DFT results

At the DFT (LDA) level, a Pb dopant on a Sn site in Y6NiSn2 (P-62m, no. 189) (site fraction 1/6) shows a density of states within about 0.4 eV of the Fermi level of 1.361 states/eV per atom.
At the DFT (LDA) level, a S dopant on a N site (5-fold site) in BaCaCoN2 (C2/m, no. 12) (8.33% S doping) shows a density of states within about 0.4 eV of the Fermi level of 0.631 states/eV per atom, a spin polarisation near the Fermi level of -23.59 %, a net spin moment of the cell of 4.59 μB and a largest spin moment on one atom of 0.628 μB.
According to HSE06+D3(BJ), Ti2SnS2SeTe3 (P1) has a density of states within about 0.4 eV of the Fermi level of 0.303 states/eV per atom.
At the DFT (PBEsol) level, a Ge dopant on a Pd site in B20 PdAl (site fraction 1/16) shows a density of states within about 0.4 eV of the Fermi level of 0.214 states/eV per atom.